## bare Cu(111), surface Cu atom (bonded to 9 Cu, and to N of the adsorbate; 0.1 Å above the adsorbate-free surface's top heavy atom; one of 2 alike) beside intact adsorbed N2H4, coverage 1.14 per nm²
r2SCAN+rVV10 results
minimum Cu–Cu bond length: 2.50 Å
longest Cu–Cu bond length: 2.60 Å
d(Cu–N_ads): 2.15 Å